Calculated properties

Formula & Space group & System & Functional & Remark & Result \\
\hline
trigonal Ba2NH & P-3m1, no. 164 & (11-20) facet, film thickness 7.7 Å & DFT-PBEsol & - & EA 1.0 eV \\
CdZn2Se3 & P31m & (10-10) surface, 12.2 Å film & HSE12s+SOC & - & calculated energy band gap 2.5 eV \\
Sr2CaCu2 & P4/mbm & - & r2SCAN+SOC & - & density of states within about 0.4 eV of the Fermi energy 0.624 states/eV per atom \\
tetragonal Mg2Zr2Ti & I4/mmm, no. 139 & (110) facet, film thickness 6.4 Å & r2SCAN+D3(BJ)-ATM & - & E_surf 1.6 J/m^2 \\
tetragonal Hf4NiSi & P4/mcc, no. 124 & (101) facet, film thickness 4.0 Å & DFT-PBEsol & - & E_surf 2.1 J/m^2 \\
tetragonal ScZr2Zn5 & I4/mmm, no. 139 & (100) facet, film thickness 11.1 Å & DFT-PBEsol & - & E_surf 1.6 J/m^2 \\
monoclinic BaAgI3 & C2/m, no. 12 & (001) facet, film thickness 5.1 Å & optB88-vdW & - & EA 3.1 eV \\
monoclinic Ge7Si5 & Pm, no. 6 & neutral Si vacancy (V_Si) (site 4 of 5), 24-atom host supercell & DFT (r2SCAN) & - & mean outward displacement of first-shell atoms from the defect site -0.006 Å; maximum host-atom displacement 0.350 Å \\
PtNiAl2 & - & (110)-oriented film, approx. thickness 8 Å, Ti instead of the outermost Al & DFT (r2SCAN) & - & E_vac − EF 4.1 eV \\
monoclinic Zr4HfTaMo2C8 & C2/m, no. 12 & - & DFT (r2SCAN) & - & density of states within about 0.4 eV of the Fermi energy 0.327 states/eV per atom; ΔH_mix relative to Zr2TaMoC4 (P2/m) and Zr2HfMoC4 (P2/m) -1.345 meV/atom \\
Hf3TiSe8 & R-3m & - & HSE06+D3 & - & lattice parameter a 7.384 Å; c lattice constant 19.41 Å; mass density 6.605 g/cc; average nearest-neighbor distance 2.605 Å; average distance from Hf to its 6 nearest neighbors 2.651 Å \\
rhombohedral Co5Te6 & R-3, no. 148 & (10-11) facet, film thickness 16.2 Å & hybrid DFT (HSE06) & - & E_vac − EF 4.7 eV \\
monoclinic ordered SnSe0.25Te0.75 & P2/c, no. 13 & Se-site As (As_Se), on 1 of 4 sublattice sites & hybrid DFT (HSE06) & doubtful: it includes the strain energy of another functional's geometry & ΔE_sub 0.6 eV \\
orthorhombic CsBeF3 & P212121, no. 19 & (100) facet, film thickness 7.2 Å & hybrid DFT (HSE06) & - & ionisation energy 8.6 eV \\
tetragonal W2Al5 & P4/mbm, no. 127 & (100) facet, film thickness 18.2 Å & MS0 & - & E_vac − EF 4.5 eV \\
CdAlInO4 & Imma & - & MACE-MPA-0 (machine-learned potential) & - & cell volume per atom 13 Å^3/atom \\